Calculated properties

[HSE06 on r2SCAN+rVV10 geometries] isolated slab with 8 metal-atom layers built from bulk ferroelectric Pca21 HfO₂ in the (101) orientation, polar axis ∥ c, double-sided HF adsorption at 1 per 36 Å² per face (remark: not checked against measurements; it may have no barrier to the lower form; sensitive to the arrangement of H; only metastable): vacuum level offset ΔE_vac (positive polar face minus negative polar face) = -2.77 eV